{"formula": "triclinic AgCuGa2SeSTe2", "sg": "P1", "xc": "optB88-vdW+U", "remark": "doubtful: it includes the strain energy of another functional's geometry", "energy of mixing from AgCuGa2Se2Te2 and AgCuGa2S2Te2 in the C2 structure [meV/atom]": -1.007}